{"compound": "amorphous InGaZnO4 generated with a cooling rate of 3 K/ps", "system": "O atom (bonded to 1 In, 1 Ga and 2 Zn; 3.61 Å from the defect) at an O vacancy holding one H (charge +1; as H on metal; the missing O was bonded to 1 In, 1 Ga and 2 Zn; nearest metals Zn at 1.7 Å, Zn at 1.8 Å, Ga at 2.1 Å, In at 3.0 Å and Zn at 3.2 Å)", "method": "LAK on r2SCAN geometries", "remark": "such values missed their lab check; a learned potential made the glass; includes a lasting rearrangement of the glass", "quadrupole coupling C_Q of ¹⁷O [MHz]": -3.96}